Calculated properties

- In4BiSb3O8 (R-3m): r²SCAN (remark: doubtful: the cell and its end members may not have kept one structure) formation energy referenced to the R-3m phases of InBiO2 and InSbO2 -2.628 meV atom⁻¹